Computed values

bismuth nickel oxide Bi<sub>2</sub>NiO<sub>6</sub> in #136, u: 13.0, double counting: following, bands: r2scan, kelvin: 600, wavelength: 633
functional: r2SCAN+DMFT at 600 K with U = 13 eV and with a U on the anions, paramagnetic, at long wavelengths
n(ω→0) from DMFT: 2.47

Mn1 O6 Pd1 Se1 in #163
functional: PBEsol+DMFT at 600 K with no U on the anions, paramagnetic, at long wavelengths
n(ω→0) from DMFT: 2.79